1. alpha-quartz SiO2 (P3221), (0001) surface, 9.1 Å film: PBEsol conduction band minimum below the vacuum level 4.75 eV; vs expt.: SiO2 (amorphous): electron affinity = 0.9 eV (298 K)
2. orthorhombic barium titanium oxide (BaTiO3) (Cmm2), N incorporated on the O sublattice (6-fold site), doped at 1 in 18, biaxially strained by +2.4% in the (110) plane: PBE total spin magnetic moment of the cell 1 Bohr magnetons, largest single-site spin moment (m_max) 0.550 Bohr magnetons
3. rhombohedral GeSi7 (R3): PBEsol a-axis length 9.410 Å, c-axis length 5.751 Å
4. cubic magnesium telluride (MgTe) (F-43m), (110)-oriented surface, 11.5 Å slab: PBE γ_surf 0.32 J/m^2
5. NaCl-type strontia, (110)-oriented surface, 5.4 Å slab: PBEsol E_vac − E_VBM 2.85 eV
6. cobalt disilicide (CoSi2), (111)-oriented film, with a thickness of about 12 Å: PBEsol electron work function 5.05 eV
7. hexagonal SnGe (P6_3mc), (11-20)-oriented surface, H-capped slab of thickness 8.6 Å: PW91 conduction band minimum below the vacuum level 3.95 eV
8. rhombohedral Hf8C5 (R-3m), neutral C vacancy defect (site 1 of 3), 26-atom supercell, C-rich conditions: r²SCAN (remark: doubtful: it includes the strain energy of another functional's geometry) defect formation energy 3.53 eV